Calculated properties

Q: What does optB88-vdW give for Ga2TiO5 in C2/c (+0.8% uniaxial strain along [010]) (remark: doubtful)?
A: The mh* (harmonic average over directions) is 1.088 m0.